Crystal & Space group & System & Functional & Volume [Å³ per atom] \\
\hline
tantalum tungsten carbide Ta$_{5}$W$_{2}$C$_{7}$ & R-3m & [1-100] axis strained uniaxially by +2% & PET-OMat-S (machine-learned potential) & 11.1 \\